DFT results

r2SCAN run on TaN (P-6m2, #187), interstitial boron (B_{i}), alternative low-energy site, B coordinated by 3 N, 1.70 Å from the nearest ideal N position finished: nearest B–N separation = 1.63 Å
r2SCAN run on TiN (Fm-3m, #225), migration of the boron interstitial, highest-energy TS for 3D migration, B neighbors: 2 N finished: nearest B–N separation = 1.40 Å, B offset from the nearest ideal N position = 1.50 Å, jump length λ of the boron atom = 1.68 Å